First-principles data

Crystal	Space group	System	experiment	Functional	Remark	Result
AlTe (aluminium monotelluride)	Fm-3m	-	-	HSE06+D3(BJ)	doubtful: it includes the strain energy of another functional's geometry	formation energy -0.25 eV per atom
MgCu2SiS4	Pmn21	-2.4% biaxial strain in the (010) plane	-	DFT (LDA)	-	energy relative to the unstrained cell 9.073 meV/atom; mean in-plane stress, positive in tension -3.293 GPa
CdI6Sn2	C2/m	-1% uniaxial strain parallel to [100]	-	rVV10	-	computed smallest direct gap 1.812 eV
Al2As4Sr3	C2/c	under biaxial strain of +0.75% in the (100) plane	-	DFT-r2SCAN	-	longest distance from As to its first shell of neighbours 2.538 Å; strain normal to the (100) plane -0.484 %
Cd2Rh3Sb	P-3m1	-	-	r2SCAN-L	-	computed band gap 0.00 eV
L12 Ag3Mg	-	-	-	DFT-PBEsol	-	formation energy -0.17 eV per atom
La3O12Ta2Y2	Cm	-	-	SevenNet-l3i5 (machine-learned potential)	-	volume 15.0 Å³ per atom
HgWO4 (mercuric tungstate)	I41/a	-	HgWO4 (monoclinic, C2/c): density = 9.212 g/cm³	DFT-HSE06	-	density 9.421 g/cm³; mean distance to the nearest neighbour 1.890 Å; lattice constant a 5.303 Å; lattice constant c 11.24 Å; mean distance from the Hg site to its 8 nearest neighbours 2.477 Å
Cd3S3TeZn	Pm	under biaxial strain of -0.5% in the (010) plane	-	DFT-PBEsol	-	computed band gap 0.79 eV
AsBi2SbY4	P2/m	keeping the Sc4AsSbBi2 lattice	-	DFT-HSE06	-	density of states within about 0.2 eV of the Fermi level 0.097 states/eV per atom
CaHg3La2	P4/mmm	-	-	SevenNet-0 (machine-learned potential)	-	formation energy -0.52 eV per atom
Al2As3Ga	P3m1	under biaxial strain of +2.4% in the (11-20) plane	-	PBEsol+D3	-	volume 23.6 Å³ per atom
Cd6SeTe5	Cm	under biaxial strain of +0.75% in the (010) plane	-	DFT-HSE06	-	lowest optical phonon at the zone centre (negative if imaginary) 28.87 cm⁻¹
BaK2HfSe3S	P1	-	-	DFT-HSE06	-	computed band gap 3.76 eV
Fe7Pt	Im-3m	-	-	EAM (force field)	-	shear modulus (Hill average) 87.79 GPa; Young's modulus (Hill average) 230.6 GPa; elastic constant C11 272.8 GPa; elastic constant C12 172.7 GPa; elastic constant C44 127.9 GPa; Poisson's ratio (Hill average) 0.314
AgCaMgY	F-43m	+2.4% uniaxial strain parallel to [110]	-	PET-OMat-S (machine-learned potential)	-	energy relative to the unstrained cell 2.283 meV/atom; uniaxial stress, positive in tension 1.184 GPa